| compound | symmetry | system | functional | remark | result |
|---|---|---|---|---|---|
| InGaZnO4 (amorphous, quench rate = 270 K/ps) | - | Zn atom (bonded to 5 O; to 4 O without the defect; 3.99 Å from the defect) at interstitial H (charge -1; as H on metal; nearest metals Zn at 1.6 Å, In at 1.8 Å, Zn at 3.0 Å, Ga at 3.2 Å and In at 3.3 Å) | DFT (r2SCAN) | such values missed their lab check; a learned potential made the glass; usually not the lowest form at this charge; includes a lasting rearrangement of the glass | quadrupole coupling C_Q of ⁶⁷Zn 19.1 MHz; field-gradient asymmetry η 0.36 |
| C dangling bond with three Si neighbors and an added F atom near the 4H-SiC(0001)/Al2O3 interface | - | C-face (000-1) 4H-SiC under study at interface 2 with Al2O3, defect depth 1.1 Å in the 4H-SiC | hybrid DFT (HSE06) | one site in one model; the passivant also bonds to other atoms | net spin moment (charge state 0) 0.00 μB; length of the F atom's shortest bond, to C (charge state 0) 1.484 Å; intrinsic atomic orbital (IAO) charge of the F atom (charge state 0) -0.28 e |
| fcc Al(111) with a thin Ru capping layer prepared by melt-quenching | - | layer loading 29 atoms per square nanometre, mean of 2 model structures, 111 Å² cell in plane | PBEsol + Boltzmann transport | the same calculation in r2SCAN missed its lab check; a learned potential made the layer; so thin a layer can crystallize, which makes the result depend on the cell | diffuseness 1 - p of electron scattering (share of drift momentum lost, 0 if specular) 0.924; added resistivity times thickness per surface of a thick film 8.25 μΩ cm nm |
| (10-10) facet of LaCl3 | - | top La atom (originally bonded to 8 Cl) carrying 2 hfac (the surface has 2 Cl fewer), 1.96 nm² slab cell | r2SCAN+rVV10 | - | Bader charge of the La atom 2.22 e; total Bader charge of the ligands -1.58 e; outward displacement of the La atom 0.16 Å; length of the La atom's shortest bond to the surface 2.92 Å; number of the La atom's remaining bonds to the surface 6 |
| t-Hf0.5Zr0.5O2 (space group P42/nmc) co-doped with 12.5% Y and 6.25% Ge on cation sites plus 3.12% compensating V_O per O site | - | fully relaxed Hf13Zr13Y4Ge2O62 supercell, one special quasi-random structure | DFT (r2SCAN) | the same calculation in r2SCAN+rVV10 missed its lab check | energy relative to the polar Pca21 phase -33.0 meV per formula unit |
| dissociation of adsorbed Al(CH3CH(CH2)CH3)I into adsorbed AlI and CH3CH(CH2)CH3 on Al-terminated Al3Ta(110) | - | - | harmonic transition-state theory on optB88-vdW//rev-vdW-DF2 | the same calculation in rev-vdW-DF2 missed its lab check on barriers; the surface itself rearranges | log10 of the backward rate constant in s⁻¹ (300 °C, per site at unit coverages) 11.4 |
| homogeneous gas-phase silylation step GeCl4 + SiHCl3 → GeCl3SiCl3 + HCl | - | - | PBE0-D3(BJ)//ωB97X-D3(BJ) | not checked against measurements | reaction enthalpy at 298 K 38.0 kJ/mol |
| hydrogen-passivated silicon (111) surface | - | reaction SnCl4(g) + H* → SnCl3* + HCl(g) (exchange with a surface group; the two bonds swap partners) at a surface Si atom, A_cell = 1.15 nm² | transition-state theory on r2SCAN+rVV10 | not checked against measurements; other bonds change too | log10 of the rate constant of crossing the barrier in s⁻¹ (from the adsorbed state, 800 °C) 4.8 |
| reactant complex of the gas-phase reaction Ru(cyclo[CHCHCHCHN])(EtCp) + Si(OH)(NH2)3 → Ru(OSi(NH2)3)(EtCp) + cyclo[CHCHCHCHNH] | - | singlet; second reactant: a molecular model of a silanol on nitride; surface modeled: silicon nitride | r2SCAN-D4//ωB97X-D3(BJ) | not checked against measurements | enthalpy at 298 K relative to the separated reactants -45.0 kJ/mol |
| a Ge vacancy near the interface of pseudomorphic Si0.5Ge0.5 on Si(001) | - | 2.1 Å into the Si0.5Ge0.5 from interface 1, at a site bonded to 2 Ge + 2 Si, Fermi level at the VBM of Si0.5Ge0.5, against Ge | DFT (r2SCAN) | one site in one model; not checked against measurements | formation energy (charge 0) 3.09 eV; formation energy (charge -1) 3.18 eV; formation energy (charge -2) 3.40 eV |
| fourth intermediate in the aqueous cleavage of the Si-N bond of Si(OSiH3)(NH2)2-NHSiH3 (a cluster model of silicon oxynitride) by H3PO4 | - | 3 further explicit waters, etchant at 1 mol/L, associative path; at this point: adduct | ωB97M-V/SMD//B3LYP-D4 | - | Si-N Wiberg bond order (bond to the leaving group) 0.49; intrinsic atomic orbital charge on the central Si 1.75 e; intrinsic atomic orbital charge on the leaving N -0.94 e |
| a layer of atomic F on the Si-terminated CoSi2(111) surface | - | 4.0 F atoms/nm² | RPBE on rescaled rev-vdW-DF2 geometries | the same calculation in rev-vdW-DF2 missed its lab check on pure metals; the thin clean slab is slightly more stable with its upper planes slid | mean adsorption energy per F atom (F taken from gaseous HF minus ½ H2, negative if exothermic) -1.04 eV |
| pristine Mo(110) | - | ordered monolayer of the phosphonic acid C12H24F3O3P (R-PO(OH)2 → RPO3H* + ½ H2, R = 12,12,12-trifluorododecyl) | optB88-vdW on rev-vdW-DF2 geometries | not checked against measurements; a small difference, which magnifies errors | reaction energy per added molecule (on going from 3.58 to 4.09 per nm², negative if favourable) -4.4 eV; reaction energy per added molecule (on going from 4.09 to 4.77 per nm², negative if favourable) -5.0 eV |
| bare TiN(100) slab | - | reaction RuO4 → RuO3* + O* at a full inhibitor layer of pyridine (bound by pyridine → C5H4N* + ½ H2; 4.5 per nm²), in-plane cell area 1.78 nm², pressure of the gas 10 Pa | transition-state theory on rev-vdW-DF2//r2SCAN+rVV10 | not checked against measurements; from a constrained structure, not a true saddle; its electronic state is in doubt; other bonds change too; with estimated vibrations | log10 of the reverse rate constant in s⁻¹ (250 °C) -3.5 |
| amorphous multicomponent oxide with In, Ga and Zn cations in a mole ratio of 1:1:2 | - | O atom (bonded to 1 In, 1 Ga and 1 Zn at 1.89 to 2.06 Å), undefected host, quenched structure no. 6 | r2SCAN with semicore states | such values missed their lab check; a learned potential made the glass | quadrupole coupling C_Q of ¹⁷O 3.56 MHz |
| ionization of [RuO(OH)4] in water to its conjugate base [RuO3(OH)(H2O)]⁻ and H⁺ | - | - | ωB97M-V/SMD//B3LYP-D4 with no outer waters and a literature proton hydration energy | this method missed its lab check; the method's mean absolute error on like measurements is 4.1 log units | pKa at 25 °C 7.6; standard Gibbs energy of reaction at 25 °C 43.4 kJ/mol |
| gas-phase fragmentation reaction [CuCl(N2)]⁺ → [N2]⁺ + CuCl | - | - | ωB97M-V//ωB97X-D3(BJ) | not checked against measurements | dissociation energy at 0 K 7.07 eV |
| Y2Ni2Sn | Immm, No. 71 | r²SCAN geometry, a < b < c setting | r2SCAN with spin–orbit coupling + Boltzmann transport with a constant mean free path | the same calculation in r2SCAN missed its lab check | apparent carrier density from the size of the mean Hall coefficient at 295 K 3.59 ×10²² cm⁻³; Hall mobility at 295 K per nm of mean free path 1.08 cm²/(V s) |
| cyclo[CH(SiI2)CHCHCHCH] adsorbed on Co/Si-terminated CoSi(100) | - | - | r2SCAN+rVV10//rev-vdW-DF2 | the same calculation in rev-vdW-DF2 missed its lab check; a bond is so stretched that an adsorbate may be little more than its pieces; the slab's lower magnetic state isn't used | formation energy (against HI(g), SiH4(g), CH4(g) and H2(g)) 1.43 eV |
| aqueous hydrolysis of Si(OCH2CH3)3-OCH2CH3 at the Si–O linkage | - | pure water, 3 explicit water molecules added, via the associative pathway | ωB97M-V/SMD//B3LYP-D4 | this method missed its lab check | gas-phase electronic part of the Gibbs energy barrier at 25 °C 39.2 kJ/mol; continuum solvation part of the Gibbs energy barrier at 25 °C -6.9 kJ/mol; zero-point part of the Gibbs energy barrier at 25 °C 12.7 kJ/mol; thermal enthalpy part of the Gibbs energy barrier at 25 °C -6.5 kJ/mol; entropic (-TΔS) part of the Gibbs energy barrier at 25 °C 62.7 kJ/mol |
| rutile SnO2 | - | Mn_Sn, most stable geometry for each charge state | hybrid DFT (HSE06) | not checked against measurements | relaxation volume (charge 0) -8.8 Å³ |
| gaseous Al(C19H36N3)Cl2 (C19H36N3 has SMILES CC(C)N(C(=NC1CCCCC1)[N-]C1CCCCC1)C(C)C) | - | from the crystal with space group C2/c, 2 formula units per primitive cell | rev-vdW-DF2 | - | dipole moment 7.56 D; mean Al-Cl bond length 2.130 Å; mean Al-N bond length 1.900 Å |
| LuNiAl | P-62m, No. 189 | r2SCAN-relaxed structure | PBEsol + Boltzmann transport with a constant mean free path | not checked against measurements | transverse orbital magnetoresistance Δρ/ρ (averaged over three axes, with field times mean free path at 100 T nm) 2.5 %; transverse orbital magnetoresistance Δρ/ρ (averaged over three axes, with field times mean free path at 1000 T nm) 55 %; longitudinal orbital magnetoresistance Δρ/ρ (averaged over three axes, with field times mean free path at 100 T nm) 1.4 %; longitudinal orbital magnetoresistance Δρ/ρ (averaged over three axes, with field times mean free path at 1000 T nm) 25 % |
| Ni2Si | Pnma, No. 62 | W_Si | DFT (r2SCAN) | not checked against measurements | formation energy relative to that of W's most stable site (extreme Ni-rich limit, where a native defect costs no energy) 0.00 eV; formation energy relative to that of W's most stable site (extreme Si-rich limit, where a native defect costs no energy) 3.06 eV; formation energy relative to that of W's most stable site (chemical potentials midway between their two extremes) 1.38 eV |